Calculated properties

Crystal & Symmetry & Case & Theory & Remark & Surface energy σ [J/m²] \\
\hline
Li2MgSi & P-43m & (111) surface plane & r2SCAN meta-GGA & may be polar & 0.8 \\
ScMoSi & Pnma & (101) surface plane & r2SCAN meta-GGA & - & 1.9 \\